Formula	Symmetry	Case	Functional	Remark	Result	experiment
CdZn3S2Te2	P3m1, #156	(11-20) face, 4.1 Å thick	HISS+SOC	-	calculated band gap 3.61 eV	-
antiperovskite Ni3ZnC	-	boron substitutional on carbon (B_C), site fraction 1/8	r2SCAN meta-GGA	-	substitution energy -0.24 eV	-
V2Te3	C2/m, #12	2D form, 1L	HSE06+D3(BJ)	doubtful: it includes the strain energy of another functional's geometry	formation energy -0.20 eV per atom	-
SnPtS3Te	P3m1, #156	-	mBEEF	doubtful	density of states within about 0.4 eV of the Fermi level 0.241 states/eV per atom	-
anti-post-perovskite V3PN	-	(110) face, 11.7 Å thick	HSE06 hybrid DFT	-	calculated band gap 0.00 eV	bulk V3PN (filled Re3B type, Cmcm): band gap = 0 eV (a metal, no gap)
MgPtIn	-	(100) film, about 14 Å thick, with Al for the outermost In	HSE06 hybrid DFT	-	calculated band gap 0.00 eV	-
211 MAX phase Nb2AlC	-	lead substitutional on aluminum (Pb_Al), site fraction 1/8	DFT-LDA	-	density of states within about 0.4 eV of the Fermi level 0.384 states/eV per atom	-
Zr2Ru3NiSi3	Amm2, #38	-	DFT (PBEsol)	-	elastic Debye temperature 411.1 K	-
MgPd2Cu	-	(110) thin film, approximately 11 Å thick	vdW-DF	-	work function 4.13 eV	-
Mg2RhSi	P6_3/mmc, #194	neutral vacancy on the magnesium sublattice (V_Mg), 32-atom host supercell, chemical potentials taken from the elemental phases	r2SCAN meta-GGA	-	formation energy 1.05 eV	-
Ca2CrNbO6	P21/c	neutral Cr vacancy, 40-atom cell	DFT (PBEsol)	not the ground state	net spin moment of the cell 6 μB; largest spin moment on one atom 1.769 μB	-
α-zinc silicate	-	-	r2SCAN+D3(BJ)	-	hole mass (harmonic mean over directions) 2.846 m_e	-
Cu3SbS4	Pmn2_1, #31	-	DFT-LDA	-	density of states within about 0.4 eV of the Fermi level 0.253 states/eV per atom	-
Y2Rh5P2	P4/mmm	Te substituting for P, 1 in 8	DFT (PBEsol)	-	density of states within about 0.4 eV of the Fermi level 0.479 states/eV per atom	-
CaP2N4	Cc, #9	-	HSE06 hybrid DFT	-	lattice constant a 6.927 Å; lattice constant b 11.53 Å; lattice constant c 5.324 Å	-
Zr2Si (dizirconium silicide)	I4/mcm, #140	-	r2SCAN meta-GGA	-	density of states within about 0.4 eV of the Fermi level 0.523 states/eV per atom	-
PdAl4Si	R-3m, #166	-	vdW-DF-cx	doubtful: it includes the strain energy of another functional's geometry	formation energy -0.29 eV per atom	-
MnFe2MgN	P4/mmm, #123	-	PBEsol+DMFT	-	largest lasting moment of a d shell in the paramagnet 3.077 μB; largest instantaneous moment of a d shell 3.322 μB	-
Y2Pd6Sb3	P-62m, #189	(10-10) face, 6.6 Å thick	r2SCAN+SOC	-	surface energy 1.05 J/m²	-
EuHgPb	P6_3mc, #186	-	r2SCAN meta-GGA	-	net magnetic moment 2.34 μB per atom	-
Mg3Pt12Au	P4/mmm, #123	lithium substitutional on magnesium (Li_Mg) (site 1 of 2), site fraction 1/6	MACE-MPA-0 (machine-learned potential)	-	substitution energy 0.84 eV	-
CeNiB4	I4/mmm, #139	neutral vacancy on the nickel sublattice (V_Ni), 24-site supercell	r2SCAN meta-GGA	-	density of states within about 0.4 eV of the Fermi level 0.775 states/eV per atom	-
Sc5S2	C2/c, #15	(001) face, 15.5 Å thick	r2SCAN+D3(BJ)-ATM	-	work function 3.37 eV	-
AgZn2GaS4	I-42m, #121	(100) face, 13.7 Å thick	DFT (PBEsol)	-	electron affinity 4.83 eV	-
Y3Ni2CuAl3	P-62m, #189	(10-10) face, 18.1 Å thick	HSE06 hybrid DFT	-	work function 2.91 eV	-
Au3InAl	P2_1/m, #11	-	DFT (PBEsol)	-	bulk modulus 106 GPa	-
Na4UO5	I4/m, #87	-	DD-RSH-CAM	-	calculated widest gap near the Fermi level 6.496 eV; calculated gap between filled and empty levels 6.496 eV	-
Ni3P (trinickel phosphide)	Cmcm, #63	(001) face, 9.9 Å thick	HISS	-	calculated band gap 0.00 eV	bulk Ni3P (I-4): band gap = 0 eV (a metal, no gap)
BaMgO2	P3_121, #152	-	r2SCAN meta-GGA	-	lattice constant a 5.898 Å; lattice constant c 6.747 Å	-
BaZnTiSe4	P4/nbm, #125	-	HSE06 hybrid DFT	-	volume 30.1 Å³ per atom	-
La3Cu	Pnma, #62	strontium substitutional on lanthanum (Sr_La) (15-fold site), site fraction 1/24	WC	-	density of states within about 0.4 eV of the Fermi level 1.338 states/eV per atom	-
Ni2B (dinickel boride)	Fm-3m, #225	(311) face, 8.7 Å thick	vdW-DF2	doubtful: it includes the strain energy of another functional's geometry	surface energy 1.96 J/m²	-